Within LC-ωPBE-D3(BJ)/SMD//B3LYP-D4, the aqueous cleavage of the Si-N bond of Si(OH)3-NHCH3 (a cluster model of SiCN) by H3PO4 (3 further explicit waters, etchant at 1 mol/L, associative path) (remark: this method missed its lab check) is found to have a relative Gibbs energy of the pre-reactive complex (25 °C, separated reactants as zero) of -19.7 kJ mol⁻¹, an activation free energy from the separated reactants to the first transition state (Si–O bond formation) at 25 °C of -3.8 kJ mol⁻¹, a relative Gibbs energy of the intermediate adduct (25 °C, separated reactants taken as zero) of -38.6 kJ mol⁻¹, a free-energy change from the separated reactants to the second transition state (Si–N bond scission accompanied by hydrogen transfer) at 25 °C of -4.6 kJ mol⁻¹ and a G(product complex) − G(separated reactants) at 25 °C of -82.4 kJ mol⁻¹.
Within LC-ωPBE-D3(BJ)/SMD//B3LYP-D4, the aqueous cleavage of the Si-N bond of Si(NHSiH3)2F-NHSiH3 (a cluster model of silicon nitride) by water (helped by NH4⁺) (1 M etchant, 3 more waters treated explicitly, associative channel) (remark: this method missed its lab check) is found to have a relative Gibbs energy of the pre-reactive complex (25 °C, separated reactants as zero) of 30.4 kJ mol⁻¹, an activation free energy from the separated reactants to the first transition state (Si–O bond formation) at 25 °C of 60.4 kJ mol⁻¹, a ΔG for forming the first intermediate, an adduct, from the separate reactants at 25 °C of 43.1 kJ mol⁻¹, a ΔG of the second intermediate vs. separated reactants (adduct, 25 °C) of 69.7 kJ mol⁻¹, a relative Gibbs energy of intermediate 3 (adduct, 25 °C, separated reactants = 0) of 67.7 kJ mol⁻¹ and a free energy ΔG of the fourth reaction intermediate referenced to infinitely separated reactants (adduct, 25 °C) of 18.7 kJ mol⁻¹.
Within PBE0-D3(BJ)/SMD//B3LYP-D4, Si–H bond cleavage in the silicon cluster model SiH(SiH₃)₂-H by OH⁻ in aqueous solution (1 M etchant, 6 more waters treated explicitly, associative channel) (remark: this method missed its lab check) is found to have a relative Gibbs energy of the pre-reactive complex (25 °C, separated reactants as zero) of 25.4 kJ mol⁻¹, an activation free energy from the separated reactants to the first transition state (Si–O bond formation) at 25 °C of 53.1 kJ mol⁻¹, a relative Gibbs energy of the intermediate adduct (25 °C, separated reactants taken as zero) of 36.8 kJ mol⁻¹, a Gibbs free energy of TS2 (Si–H bond cleavage with H transfer) relative to the separated reactants at 25 °C of 63.5 kJ mol⁻¹ and a G(product complex) − G(separated reactants) at 25 °C of -47.9 kJ mol⁻¹.
Within LC-ωPBE-D3(BJ)/SMD//B3LYP-D4, the cleavage of the Si–O bond by HF in water for the Si(OSiH₃)F₂-OSiH₃ cluster model of SiO₂ (1 M etchant, 6 more waters treated explicitly, associative channel) (remark: this method missed its lab check) is found to have a relative Gibbs energy of the pre-reactive complex (25 °C, separated reactants as zero) of 38.1 kJ mol⁻¹, an activation free energy from the separated reactants to the first transition state (Si–F bond formation) at 25 °C of 43.0 kJ mol⁻¹, a ΔG for forming the first intermediate, an adduct, from the separate reactants at 25 °C of 13.3 kJ mol⁻¹, a Gibbs free energy change ΔG on going from the separated reactants to the second TS (Si–O bond formation) at 25 °C of 43.7 kJ mol⁻¹, a ΔG of the second intermediate vs. separated reactants (adduct, 25 °C) of 35.9 kJ mol⁻¹ and a ΔG(separated reactants → H-transfer TS3) at 25 °C of 45.8 kJ mol⁻¹.
aqueous acid attack by H₃O⁺ on cluster-modeled SiGe (GeH₂(SiH₃)-SiH₃) with hydrolytic Ge-Si bond rupture (with 3 extra water molecules treated explicitly, 1 mol L⁻¹ etchant, direct pathway involving no adduct) was studied in ωB97M-V/SMD//B3LYP-D4 (remark: this method missed its lab check), where its relative Gibbs energy of the pre-reactive complex (25 °C, separated reactants as zero) equals 35.9 kJ mol⁻¹, its Gibbs energy at 25 °C of the activated complex (formation of Ge–O, rupture of Ge–Si, 2 hydrogen transfers) taking the separated reactants as zero equals 204.9 kJ mol⁻¹ and its G(product complex) − G(separated reactants) at 25 °C equals 34.6 kJ mol⁻¹.
Within LC-ωPBE-D3(BJ)/SMD//B3LYP-D4, the aqueous cleavage of the Si-N bond of SiF3-NHSiH3 (a cluster model of silicon nitride) by NH2OH (by its O) (1 M etchant, 3 more waters treated explicitly, associative channel) (remark: this method missed its lab check) is found to have a relative Gibbs energy of the pre-reactive complex (25 °C, separated reactants as zero) of 27.0 kJ mol⁻¹, a ΔG for forming the first intermediate, an adduct, from the separate reactants at 25 °C of 17.7 kJ mol⁻¹, a Gibbs free energy of the second transition state (H transfer) relative to the separated reactants at 25 °C of 22.7 kJ mol⁻¹, a ΔG of the second intermediate vs. separated reactants (adduct, 25 °C) of -21.3 kJ mol⁻¹, a G_rel of the 3rd TS (Si-O bond-forming step, T = 25 °C, zero at separated reactants) of 18.2 kJ mol⁻¹ and a relative Gibbs energy of intermediate 3 (adduct, 25 °C, separated reactants = 0) of 4.2 kJ mol⁻¹.
the aqueous cleavage of the Ge-Si bond of Ge(SiH3)F2-SiH3 (a cluster model of SiGe) by water (3 further explicit waters, in pure water, direct path with no adduct) was studied in PBE0-D3(BJ)/SMD//B3LYP-D4 (remark: this method missed its lab check), where its relative Gibbs energy of the pre-reactive complex (25 °C, separated reactants as zero) equals 19.8 kJ mol⁻¹, its free energy of TS1 with respect to the isolated reactants at 25 °C (Ge–O bond forming, Ge–Si bond breaking, hydrogen transfer) equals 153.2 kJ mol⁻¹, its ΔG of the intermediate vs. separated reactants (bond broken, new group bound to the center, 25 °C) equals 148.2 kJ mol⁻¹, its Gibbs free energy of TS2 (2 H transfers) relative to the separated reactants at 25 °C equals 150.6 kJ mol⁻¹ and its G(product complex) − G(separated reactants) at 25 °C equals 1.4 kJ mol⁻¹.
SiCl₃-Cl + H₃O⁺(aq) (acid hydrolysis, Si–Cl cleavage) (1 M etchant, 3 more waters treated explicitly, associative channel) was studied in LC-ωPBE-D3(BJ)/SMD//B3LYP-D4 (remark: this method missed its lab check; probably too high, as the hydronium must stay beside the bond), where its relative Gibbs energy of the pre-reactive complex (25 °C, separated reactants as zero) equals 49.3 kJ mol⁻¹, its activation free energy from the separated reactants to the first transition state (Si–O bond formation) at 25 °C equals 84.3 kJ mol⁻¹, its relative Gibbs energy of the intermediate adduct (25 °C, separated reactants taken as zero) equals 69.0 kJ mol⁻¹, its relative Gibbs energy of TS2 at 25 °C (Si-Cl cleavage and 2 H transfers, separated reactants set to zero) equals 79.5 kJ mol⁻¹ and its G(product complex) − G(separated reactants) at 25 °C equals 29.3 kJ mol⁻¹.
the aqueous cleavage of the Sb-O bond of Sb(OH)2-OSb(OH)2 (a cluster model of the native oxide of a III-V compound of Sb) by HF (1 M etchant, 3 more waters treated explicitly, associative channel) was studied in ωB97M-V/SMD//B3LYP-D4 (remark: this method missed its lab check), where its relative Gibbs energy of the pre-reactive complex (25 °C, separated reactants as zero) equals 17.3 kJ mol⁻¹, its ΔG for forming the first intermediate, an adduct, from the separate reactants at 25 °C equals 28.5 kJ mol⁻¹, its Gibbs free energy of TS2 (2 H transfers) relative to the separated reactants at 25 °C equals 38.8 kJ mol⁻¹, its ΔG of the second intermediate vs. separated reactants (adduct, 25 °C) equals 2.0 kJ mol⁻¹ and its G(product complex) − G(separated reactants) at 25 °C equals 3.0 kJ mol⁻¹.
the rupture of the Si–N linkage upon HF₂⁻ attack on Si(NH₂)F₂–NH₂ (a molecular model of silicon nitride) in aqueous media (1 M etchant, 3 more waters treated explicitly, associative channel) was studied in ωB97M-V/SMD//B3LYP-D4 (remark: this method missed its lab check), where its relative Gibbs energy of the pre-reactive complex (25 °C, separated reactants as zero) equals 28.4 kJ mol⁻¹, its activation free energy from the separated reactants to the first transition state (Si–F bond formation) at 25 °C equals 39.6 kJ mol⁻¹, its ΔG for forming the first intermediate, an adduct, from the separate reactants at 25 °C equals -3.4 kJ mol⁻¹, its Gibbs free energy of TS2 (2 H transfers) relative to the separated reactants at 25 °C equals 4.0 kJ mol⁻¹, its ΔG of the second intermediate vs. separated reactants (adduct, 25 °C) equals -37.8 kJ mol⁻¹ and its G_rel of the 3rd TS (Si-F bond-forming step, T = 25 °C, zero at separated reactants) equals -10.9 kJ mol⁻¹.
Within ωB97M-V/C-PCM//B3LYP-D4, the aqueous cleavage of the Si-C bond of Si(OH)3-CH2OH (a cluster model of a low-k film, as made or after a plasma) by HF2⁻ (1 M etchant, 3 more waters treated explicitly, associative channel) (remark: this method missed its lab check) is found to have a relative Gibbs energy of the pre-reactive complex (25 °C, separated reactants as zero) of 22.4 kJ mol⁻¹, an activation free energy from the separated reactants to the first transition state (Si–F bond formation) at 25 °C of 50.5 kJ mol⁻¹, a relative Gibbs energy of the intermediate adduct (25 °C, separated reactants taken as zero) of 19.8 kJ mol⁻¹, a G_rel(TS2) at 25 °C (Si–C bond rupture and H transfer, separated reactants = 0) of 141.3 kJ mol⁻¹ and a G(product complex) − G(separated reactants) at 25 °C of -118.5 kJ mol⁻¹.
Si–N bond cleavage in the silicon oxynitride cluster model Si(OSiH₃)(NH₂)₂-NHSiH₃ by HF₂⁻ in aqueous solution (1 M etchant, 3 more waters treated explicitly, associative channel) was studied in r²SCAN-D4/SMD//B3LYP-D4 (remark: this method missed its lab check), where its relative Gibbs energy of the pre-reactive complex (25 °C, separated reactants as zero) equals 21.3 kJ mol⁻¹, its activation free energy from the separated reactants to the first transition state (Si–F bond formation) at 25 °C equals 34.6 kJ mol⁻¹, its ΔG for forming the first intermediate, an adduct, from the separate reactants at 25 °C equals -40.3 kJ mol⁻¹, its ΔG of the second intermediate vs. separated reactants (adduct, 25 °C) equals 39.0 kJ mol⁻¹, its relative Gibbs energy of intermediate 3 (adduct, 25 °C, separated reactants = 0) equals 3.5 kJ mol⁻¹ and its G_rel of the 4th TS (Si–N bond-breaking step, 25 °C, separated reactants as reference) equals 23.1 kJ mol⁻¹.
the reaction in water in which HF and H₃O⁺ jointly split the Zr–N bond of a Zr(OH)₃-NHZr(OH)₃ cluster mimicking an oxidized zirconium nitride surface (3 additional explicit water molecules, 1 M preassociated etchant, incoming ligand binds to the metal first) was studied in PBE0-D3(BJ)/SMD//B3LYP-D4 (remark: this method missed its lab check; includes the metal's uptake of water; the metal may hold too few waters; forms with a further bridge, which can be much lower, were left out), where its relative Gibbs energy of the pre-reactive complex (25 °C, separated reactants as zero) equals -156.6 kJ mol⁻¹, its activation free energy from the separated reactants to the first transition state (Zr–F bond formation) at 25 °C equals -136.7 kJ mol⁻¹, its ΔG(separated reactants → intermediate) at 25 °C, with the bond still intact and a new ligand other than water on the metal equals -199.3 kJ mol⁻¹ and its G(product complex) − G(separated reactants) at 25 °C equals -255.6 kJ mol⁻¹.
the rupture of the Si–N linkage upon OH⁻ attack on SiF₃–NH₂ (a molecular model of silicon nitride) in aqueous media (1 M etchant, 3 more waters treated explicitly, associative channel) was studied in ωB97M-V/C-PCM//B3LYP-D4 (remark: this method missed its lab check), where its relative Gibbs energy of the pre-reactive complex (25 °C, separated reactants as zero) equals 32.0 kJ mol⁻¹, its activation free energy from the separated reactants to the first transition state (Si–O bond formation) at 25 °C equals 35.8 kJ mol⁻¹, its ΔG for forming the first intermediate, an adduct, from the separate reactants at 25 °C equals 8.7 kJ mol⁻¹, its ΔG of the second intermediate vs. separated reactants (adduct, 25 °C) equals -69.5 kJ mol⁻¹, its ΔG(separated reactants → H-transfer TS3) at 25 °C equals -31.5 kJ mol⁻¹ and its relative Gibbs energy of intermediate 3 (adduct, 25 °C, separated reactants = 0) equals -49.1 kJ mol⁻¹.
the aqueous cleavage of the Si-N bond of Si(NHSiH3)3-NH2 (a cluster model of silicon nitride) by water (helped by HF) (3 further explicit waters, etchant at 1 mol/L, associative path) was studied in r²SCAN-D4/SMD//B3LYP-D4 (remark: this method missed its lab check), where its relative Gibbs energy of the pre-reactive complex (25 °C, separated reactants as zero) equals -8.1 kJ mol⁻¹, its Gibbs free energy of the first transition state (Si-O bond formation and H transfer) relative to the separated reactants at 25 °C equals 37.3 kJ mol⁻¹, its relative Gibbs energy of the intermediate adduct (25 °C, separated reactants taken as zero) equals 6.0 kJ mol⁻¹ and its G(product complex) − G(separated reactants) at 25 °C equals -69.5 kJ mol⁻¹.
the aqueous cleavage of the Si-O bond of Si(OSi(OH)3)2F-OSi(OH)3 (a cluster model of SiO2) by HF2⁻ (1 M etchant, 3 more waters treated explicitly, associative channel) was studied in PBE0-D3(BJ)/SMD//B3LYP-D4 (remark: this method missed its lab check), where its relative Gibbs energy of the pre-reactive complex (25 °C, separated reactants as zero) equals -20.2 kJ mol⁻¹, its Gibbs free energy of the first transition state (Si-F bond formation and H transfer) relative to the separated reactants at 25 °C equals 36.6 kJ mol⁻¹, its ΔG for forming the first intermediate, an adduct, from the separate reactants at 25 °C equals 17.2 kJ mol⁻¹, its Gibbs free energy of the second transition state (H transfer) relative to the separated reactants at 25 °C equals 25.7 kJ mol⁻¹, its ΔG of the second intermediate vs. separated reactants (adduct, 25 °C) equals 23.5 kJ mol⁻¹ and its TS3 free energy vs. free reactants (Si-O bond rupture, 25 °C) equals 35.4 kJ mol⁻¹.